{"compound": "γ′-WCo3", "method": "DFT (r2SCAN)", "⟨V_Bader⟩(W) [Å^3]": 13.2, "⟨V_Bader⟩(Co) [Å^3]": 10.7}
{"compound": "HgC2NH2I2", "space_group": "#2", "method": "r²SCAN+rVV10", "number of electrons in occupied 5d states per Hg atom": 9.9, "centroid of the occupied Hg 5d PDOS (E_VBM = 0) [eV]": -5.89, "number of electrons in occupied 2p states per C atom": 2.7, "centroid of the occupied C 2p PDOS (E_VBM = 0) [eV]": -5.79, "number of electrons in occupied 2p states per N atom": 3.6, "centroid of the occupied N 2p PDOS (E_VBM = 0) [eV]": -4.72}
{"compound": "Fe6 Ge1 Mn1", "space_group": "#187", "method": "DFT (r2SCAN)", "imaginary part of the interband dielectric function at 3 eV": 15, "imaginary part of the interband dielectric function at 5 eV": 8.1}
{"compound": "Ba2 Rh1 Sn2", "space_group": "#12", "method": "DFT (r2SCAN)", "L*": 71, "a* value": 1, "colour coordinate b*": 4, "C* (CIELAB color)": 4}
{"compound": "Cr1 K2 S3", "space_group": "#15", "method": "r²SCAN+rVV10", "electron effective mass mn* (density of states) [m_0]": 1.9, "effective DOS Nc (T = 300 K) [per cm³]": 6.7e+19, "gap to the next-higher conduction band in the same spin channel [eV]": 0.00, "absolute energy difference between the majority- and minority-spin conduction band edges [eV]": 1.09, "hole effective mass [m_0]": 2.8, "hole DOS mass mdh [m_0]": 6.6}
{"compound": "Ag3 Bi1 Cd2 O6", "space_group": "#12", "method": "hybrid DFT (HSE06)", "theoretical band gap Eg [eV]": 0.75}
{"compound": "Al1 Ca1 H6 Li1", "space_group": "#163", "method": "DFT (r2SCAN)", "absolute value of eQV_zz/h at the calcium nucleus [MHz]": 0.735, "highest nuclear quadrupole resonance frequency of calcium [MHz]": 0.157, "electric field gradient Vzz at Al [×10²¹ V/m²]": 0.27, "(Vxx − Vyy)/Vzz at the Al site": 0.00, "absolute value of eQV_zz/h at the aluminum nucleus [MHz]": 0.967, "highest nuclear quadrupole resonance frequency of aluminum [MHz]": 0.290}
{"compound": "N2 Pa1 Rb1", "space_group": "#166", "method": "r²SCAN shifted to the HSE06 gap + spin-orbit coupling", "long-wavelength refractive index": 2.37, "clamped-ion dielectric permittivity ε(∞)": 5.60, "refractive index at a wavelength of 589 nm": 2.50, "zero-frequency electronic birefringence Δn(0)": 0.329, "birefringence Δn at 589 nm": 0.398, "Abbe number (νd)": 13}
{"compound": "Cs2HPO4·2H2O", "space_group": "#14", "method": "DFT (r2SCAN)", "ΔHf [eV atom⁻¹]": -1.72}
{"compound": "Fe3 Ni1 O24 P6 V2", "space_group": "#1", "method": "r²SCAN+U", "theoretical lowest direct bandgap [eV]": 0.66}
{"compound": "Au2 Cu9 Pt1", "space_group": "#123", "method": "DFT (r2SCAN)", "density of states at the Fermi energy [per eV per atom]": 0.22}
{"compound": "La3Pt2AuIn3", "space_group": "P-62m", "method": "DFT (r2SCAN)", "(ρλ)_max (worst transport axis) [×10⁻¹⁶ Ω m²]": 48.8}
{"compound": "S2 Se1 Tl6", "space_group": "#157", "method": "hybrid DFT (HSE06)", "theoretical band gap Eg [eV]": 1.45}
{"compound": "Ba2 Hf1 O6 Sn1", "space_group": "#225", "method": "DFT (r2SCAN)", "number of electrons in occupied 5p states per Sn atom": 0.9, "centroid of the occupied Sn 5p PDOS (E_VBM = 0) [eV]": -3.71, "number of electrons in occupied 2p states per O atom": 5.1, "centroid of the occupied O 2p PDOS (E_VBM = 0) [eV]": -1.70}
{"compound": "Co1 La1 Y3", "space_group": "#12", "method": "DFT (r2SCAN)", "PDOS(EF) of lanthanum 5d orbitals per eV per atom of La": 0.78, "PDOS(EF) of lanthanum 4f orbitals per eV per atom of La": 0.082, "PDOS(EF) of yttrium 4d orbitals per eV per atom of Y": 0.81, "PDOS(EF) of cobalt 3d orbitals per eV per atom of Co": 0.23}
{"compound": "Cl7 Se1 Ti3", "space_group": "#143", "method": "r²SCAN+U+rVV10", "⟨V_Bader⟩(Ti) [Å^3]": 9.7, "⟨V_Bader⟩(Se) [Å^3]": 31.2, "⟨V_Bader⟩(Cl) [Å^3]": 28.5}
{"compound": "Ce3 N6 Nd2 Pr1", "space_group": "#12", "method": "hybrid DFT (HSE06)", "remark": "4f levels left out", "theoretical band gap Eg [eV]": 0.00}
{"compound": "Au1 Ga1 Sn1", "space_group": "#2", "method": "DFT (r2SCAN)", "hyperbolic bandwidth [eV]": 0.00, "absorptive part ε2 of the interband dielectric function averaged from 800 to 2500 nm": 47}
{"compound": "B1 C1 Ta2", "space_group": "#63", "method": "DFT (r2SCAN)", "volume per atom [Å^3/atom]": 11.3}
{"compound": "Be1 Cd1 S2", "space_group": "#33", "method": "DFT (r2SCAN)", "pressure coefficient of the band gap dE_g/dP [meV/GPa]": 44.2, "theoretical bandgap volume deformation potential αV [eV]": -3.37, "theoretical derivative of the smallest direct gap with respect to ln V [eV]": -3.37, "bulk modulus B [GPa]": 76.3}
{"compound": "PuBr3-type dysprosium(III) chloride", "method": "r²SCAN+rVV10", "bulk-to-shear modulus ratio": 1.72, "longitudinal elastic wave velocity (vl) [km/s]": 3.46, "S-wave velocity VS [km/s]": 1.98, "average speed of sound [km/s]": 2.20, "Debye temperature (ΘD) [K]": 229, "theoretical minimum κL [W/(m·K)]": 0.50}
{"compound": "CaMgAu4Sn2", "space_group": "R-3m", "method": "DFT (r2SCAN)", "imaginary part of the interband dielectric function at 3 eV": 11, "imaginary part of the interband dielectric function at 5 eV": 4.4}
{"compound": "O11 Rb2 Sb4", "space_group": "#12", "method": "DFT (r2SCAN)", "electronic band gap at the r2SCAN level without SOC [eV]": 2.81}
{"compound": "Cu4 Sc1 Y3", "space_group": "#123", "method": "DFT (r2SCAN)", "ħω_p (intraband, unscreened) [eV]": 4.92, "lowest principal unscreened plasma frequency [eV]": 4.27, "lowest plasmon energy [eV]": 12.24, "−Re(ε)/Im(ε) at a wavelength of 633 nm": 0.45, "opaque-surface solar absorptance α_sol [%]": 39, "visible transmittance T_vis at a film thickness of 10 nm [%]": 49}
{"compound": "Co3Ni2Pt2", "space_group": "C2/m", "method": "DFT (r2SCAN)", "⟨V_Bader⟩(Co) [Å^3]": 10.2, "⟨V_Bader⟩(Ni) [Å^3]": 10.5, "⟨V_Bader⟩(Pt) [Å^3]": 16.8}
{"compound": "HfNbGe2Sb2", "space_group": "P4mm", "method": "DFT (r2SCAN)", "DOS at the Fermi level (SOC included) [per eV per atom]": 0.26}
{"compound": "2H-CuFeO2", "space_group": "P63/mmc", "method": "r²SCAN+U", "splitting between the top valence band and the next same-spin band [eV]": 0.00}
{"compound": "As2 Ba4 S1", "space_group": "#227", "method": "r²SCAN+rVV10 shifted to the HSE06 gap", "α at 589 nm (direct transitions only) [per μm]": 0.90, "ideal solar cell efficiency η (thickness L = 0.5 μm, direct absorption) [%]": 21.9}
{"compound": "C22H12Br4FeO2S16", "space_group": "P1", "method": "r²SCAN+rVV10", "NN H–C separation [angstrom]": 1.08, "NN C–O separation [angstrom]": 1.22, "nearest-neighbour C–C distance [angstrom]": 1.34, "NN C–S separation [angstrom]": 1.72, "NN Fe–Br separation [angstrom]": 2.35}
{"compound": "Bi2 Na1 O6 Sb1", "space_group": "#146", "method": "r²SCAN shifted to the HSE06 gap", "n(E ⊥ c) at 589 nm": 2.28, "refractive index along the c axis at 589 nm": 2.22}
{"compound": "As2 Ce1 La1 O2 Zn2", "space_group": "#99", "method": "DFT (r2SCAN)", "number of electrons in occupied 4f states per Ce atom": 1.2, "occupied Ce 4f band center relative to the Fermi level [eV]": -0.71, "number of electrons in occupied 3d states per Zn atom": 10, "occupied Zn 3d band center relative to the Fermi level [eV]": -8.39, "number of electrons in occupied 4s states per As atom": 1.7, "occupied As 4s band center relative to the Fermi level [eV]": -11.74}
{"compound": "Fe1 Ni14 Zn1", "space_group": "#38", "method": "DFT (r2SCAN)", "number of electrons in occupied 3d states per Fe atom": 6.6, "occupied Fe 3d band center relative to the Fermi level [eV]": -3.51, "number of electrons in occupied 3d states per Ni atom": 8.8, "occupied Ni 3d band center relative to the Fermi level [eV]": -2.30, "number of electrons in occupied 3d states per Zn atom": 9.9, "occupied Zn 3d band center relative to the Fermi level [eV]": -7.63}